DFT results

[DFT-r2SCAN] Ba₃Au₃Ag₂(1 1 0) slab (space group Cmcm, No. 63), 8.8-Å-thick slab: density of electronic states g(E) within roughly 0.2 eV on either side of the Fermi level = 0.577 states/eV per atom
[DFT-HSE06] ScSeS (space group P21), (100) surface, 11.0 Å film (remark: doubtful: the cell's symmetry or starting geometry may have kept it from a lower structure): density of electronic states g(E) within roughly 0.2 eV on either side of the Fermi level = 0.056 states/eV per atom
[DFT-HSE06] Y2Cu2Ga (space group Cmmm), (110) surface, 11.6 Å film: density of electronic states g(E) within roughly 0.2 eV on either side of the Fermi level = 0.366 states/eV per atom
[DFT (LDA)] Mg₂Sc₂Ir₄B(1 0 1) slab (space group I4/mmm, No. 139), 18.7-Å-thick slab: density of electronic states g(E) within roughly 0.2 eV on either side of the Fermi level = 0.258 states/eV per atom
[r2SCAN+SOC] Ti2InN (space group R-3m): density of electronic states g(E) within roughly 0.2 eV on either side of the Fermi level = 0.602 states/eV per atom, average band velocity magnitude at E_F = 2.606 10⁵ m/s
[r2SCAN+SOC] HfTi₂V₂N₅ (space group I4/mmm, No. 139): density of electronic states g(E) within roughly 0.2 eV on either side of the Fermi level = 0.546 states/eV per atom
[DFT-PBEsol] Ga₃N₂P (space group P3m1, No. 156): density of electronic states g(E) within roughly 0.2 eV on either side of the Fermi level = 0.068 states/eV per atom
[HSE03] Sc₂Ge(1 0 1) slab (space group P4/nmm, No. 129), 10.6-Å-thick slab: density of electronic states g(E) within roughly 0.2 eV on either side of the Fermi level = 0.855 states/eV per atom